Computed values

| crystal | space group | theory | result | experiment |
|---|---|---|---|---|
| cubic thallium silver scandium fluoride Tl2AgScF6 | Fm-3m | HSE | calculated least direct gap 4.32 eV | - |
| ZnBe2N2 | R-3m | HSE | calculated least direct gap 2.88 eV | - |
| orthorhombic calcium magnesium phosphide Ca2MgP2 | Cmc2_1 | HSE | calculated least direct gap 2.35 eV | - |
| tetragonal rubidium lead fluoride Rb2PbF4 | I4/mmm | HSE | calculated least direct gap 4.68 eV | - |
| tetragonal cadmium tin selenide Cd2SnSe4 | I-4 | HSE | calculated least direct gap 1.71 eV; density 5.33 g/cm³ | - |
| monoclinic CsAsO2 (cesium metaarsenite) | Cc | HSE | calculated least direct gap 4.57 eV | - |
| tetragonal Ba2MnZnSb2F2 | P-4m2 | HSE | calculated least direct gap 1.44 eV | - |
| matlockite-type bismuth oxybromide | - | HSE | calculated least direct gap 3.34 eV | smallest direct gap = 3.0 eV (293 K, optical absorption) |
| hexagonal mercury indium selenide HgIn2Se2 | P-6m2 | HSE | calculated least direct gap 1.28 eV | - |
| Li2AgP | F-43m | HSE | calculated least direct gap 0.97 eV; density 4.44 g/cm³ | - |
| monoclinic KBe2Br3Cl2 | Cm | r2SCAN+rVV10 | calculated least direct gap 5.40 eV | - |
| trigonal barium indium lead hydride BaInPbH | P3m1 | HSE | calculated least direct gap 0.15 eV; density 6.94 g/cm³; energy above competing phases 1 meV/atom | - |
| monoclinic AgAuH2S2 | P2/c | HSE | calculated least direct gap 3.35 eV | - |
| trigonal TiS2 (titanium disulfide) | P-3m1 | r²SCAN | calculated least direct gap 0.65 eV | - |
| Pb2ZnWO6 | R3m | HSE | calculated least direct gap 4.17 eV | - |
| monoclinic silver mercury oxide Ag2HgO2 | C2/c | HSE | calculated least direct gap 1.22 eV | - |